| Crystal | Case | Method | Remark | Force acting on the projectile [eV/Å] | Distance from the impinging particle to its closest silicon neighbor [angstrom] | Projectile depth below the topmost host atom (negative if above) [angstrom] | Kinetic energy E$_{kin}$ of the bombarding particle [eV] |
|---|---|---|---|---|---|---|---|
| amorphous Si$_{3}$N$_{4}$ bearing fluorine and NH in a rearranged geometry | one impact of a neutral 35 eV Ar atom, incident at 0° to the surface normal, trajectory 1.77 Å from H (height 0.7 Å above the top) and 1.30 Å from a top-level N, 0 K slab, snapshot at peak projectile force | r²SCAN molecular dynamics | one trajectory, not a mean; a learned potential made the glass | 30.4 | 1.66 | 0.03 | 9.26 |